According to r2SCAN+rVV10//rev-vdW-DF2, the reaction CHCHCO* + O* → CCHCO* + OH* on Ni(111) (remark: not checked against measurements) has a surface reaction energy ΔE, each adsorbate in its own cell of 0.16 eV.